{"formula": "CaLaZn2As2", "sg": "P-3m1", "xc": "PBEsol", "c44 [GPa]": 45.88, "Drude ħω_p (rms average over x, y and z) [eV]": 3.186, "unscreened plasma energy in the basal plane [eV]": 3.293, "bare c-axis plasma frequency ω_p,c [eV]": 2.960, "directionally averaged resistivity–mean free path product [10⁻¹⁶ Ω m²]": 18.14, "(ρλ)_ab [10⁻¹⁶ Ω m²]": 18.42}
{"formula": "TaNi2Si2", "sg": "I4/mmm", "xc": "MACE-MPA-0 (machine-learned potential)", "c44 [GPa]": 71.45, "Poisson's ratio (Voigt–Reuss–Hill average)": 0.373, "longitudinal wave speed c_L in a polycrystal [km/s]": 4.955, "transverse sound velocity v_t of the polycrystalline aggregate [km/s]": 2.228, "elastic-constant Debye temperature T_D [K]": 320.3}
{"formula": "KNaTeBr6", "sg": "P312", "xc": "PET-OMat-S (machine-learned potential)", "c44 [GPa]": 3.57, "Poisson's ratio (Voigt–Reuss–Hill average)": 0.330, "longitudinal wave speed c_L in a polycrystal [km/s]": 2.015, "transverse sound velocity v_t of the polycrystalline aggregate [km/s]": 1.014, "elastic-constant Debye temperature T_D [K]": 99.90}
{"formula": "Lu2O2S", "sg": "P6_3/mmc", "xc": "PET-OMat-S+D3(BJ) (machine-learned potential)", "c44 [GPa]": 82.08, "Poisson's ratio (Voigt–Reuss–Hill average)": 0.276, "longitudinal wave speed c_L in a polycrystal [km/s]": 5.076, "transverse sound velocity v_t of the polycrystalline aggregate [km/s]": 2.824, "elastic-constant Debye temperature T_D [K]": 379.2}
{"formula": "ordered Cs1.5Li1.5Sb", "sg": "R-3m", "xc": "MACE-MPA-0 (machine-learned potential)", "c44 [GPa]": 8.18, "Poisson's ratio (Voigt–Reuss–Hill average)": 0.287, "longitudinal wave speed c_L in a polycrystal [km/s]": 2.600, "transverse sound velocity v_t of the polycrystalline aggregate [km/s]": 1.421, "elastic-constant Debye temperature T_D [K]": 138.1}
{"formula": "KLiBe2Sb2", "sg": "P-3m1", "xc": "PET-MAD-S 1.6 (machine-learned potential)", "c44 [GPa]": 20.37, "Poisson's ratio (Voigt–Reuss–Hill average)": 0.198, "longitudinal wave speed c_L in a polycrystal [km/s]": 4.306, "transverse sound velocity v_t of the polycrystalline aggregate [km/s]": 2.642, "elastic-constant Debye temperature T_D [K]": 310.9}
{"formula": "MgHgZn3Te5", "sg": "R3m", "xc": "PET-MAD-S 1.6 (machine-learned potential)", "c44 [GPa]": 15.50, "Poisson's ratio (Voigt–Reuss–Hill average)": 0.309, "longitudinal wave speed c_L in a polycrystal [km/s]": 3.418, "transverse sound velocity v_t of the polycrystalline aggregate [km/s]": 1.798, "elastic-constant Debye temperature T_D [K]": 190.8}
{"formula": "CrTiSi2C4", "sg": "P3m1", "xc": "MACE-MPA-0 (machine-learned potential)", "c44 [GPa]": 60.48, "Poisson's ratio (Voigt–Reuss–Hill average)": 0.283}
{"formula": "ZrNbFe2", "sg": "P4/mmm", "xc": "PET-OMat-S (machine-learned potential)", "c44 [GPa]": 43.65, "Poisson's ratio (Voigt–Reuss–Hill average)": 0.352, "longitudinal wave speed c_L in a polycrystal [km/s]": 5.368, "transverse sound velocity v_t of the polycrystalline aggregate [km/s]": 2.568, "elastic-constant Debye temperature T_D [K]": 346.7}
{"formula": "Ti3NbAl2N2", "sg": "P3m1", "xc": "PET-MAD-S 1.6 (machine-learned potential)", "c44 [GPa]": 138.6, "Poisson's ratio (Voigt–Reuss–Hill average)": 0.192, "longitudinal wave speed c_L in a polycrystal [km/s]": 7.799, "transverse sound velocity v_t of the polycrystalline aggregate [km/s]": 4.817, "elastic-constant Debye temperature T_D [K]": 666.3}
{"formula": "KB2AsO6", "sg": "R-3", "xc": "SevenNet-l3i5 (machine-learned potential)", "c44 [GPa]": 19.60, "Poisson's ratio (Voigt–Reuss–Hill average)": 0.244, "longitudinal wave speed c_L in a polycrystal [km/s]": 6.097, "transverse sound velocity v_t of the polycrystalline aggregate [km/s]": 3.547, "elastic-constant Debye temperature T_D [K]": 512.6}
{"formula": "Ti3CuAl2", "sg": "P3m1", "xc": "PET-OMAD-S (machine-learned potential)", "c44 [GPa]": 40.13, "Poisson's ratio (Voigt–Reuss–Hill average)": 0.352}
{"formula": "MgYPt2Si2", "sg": "P-3m1", "xc": "PET-OMat-S (machine-learned potential)", "c44 [GPa]": 37.82, "Poisson's ratio (Voigt–Reuss–Hill average)": 0.326, "longitudinal wave speed c_L in a polycrystal [km/s]": 4.535, "transverse sound velocity v_t of the polycrystalline aggregate [km/s]": 2.304, "elastic-constant Debye temperature T_D [K]": 295.0}
{"formula": "MoCu4Al3", "sg": "P4/mmm", "xc": "SevenNet-0 (machine-learned potential)", "c44 [GPa]": 52.03, "Poisson's ratio (Voigt–Reuss–Hill average)": 0.384, "longitudinal wave speed c_L in a polycrystal [km/s]": 5.327, "transverse sound velocity v_t of the polycrystalline aggregate [km/s]": 2.310, "elastic-constant Debye temperature T_D [K]": 327.6}
{"formula": "HfTiMoCu", "sg": "P4mm", "xc": "PET-OMat-S (machine-learned potential)", "c44 [GPa]": 30.50, "Poisson's ratio (Voigt–Reuss–Hill average)": 0.367, "longitudinal wave speed c_L in a polycrystal [km/s]": 4.394, "transverse sound velocity v_t of the polycrystalline aggregate [km/s]": 2.011, "elastic-constant Debye temperature T_D [K]": 264.8}
{"formula": "ordered In0.8Al0.2Sb", "sg": "I-4m2", "xc": "PBEsol", "c44 [GPa]": 27.67, "Poisson's ratio (Voigt–Reuss–Hill average)": 0.290, "Vickers hardness H_V from an empirical formula [GPa]": 3.250, "longitudinal wave speed c_L in a polycrystal [km/s]": 3.666, "transverse sound velocity v_t of the polycrystalline aggregate [km/s]": 1.993, "elastic-constant Debye temperature T_D [K]": 205.2}